Computed values

At the PBEsol+U level, BiLaO$_{8}$V$_{2}$ (I$\bar{4}$m2, No. 119) shows a mixing energy relative to BiVO$_{4}$ and LaVO$_{4}$ in the I41/amd structure of 3.317 meV per atom.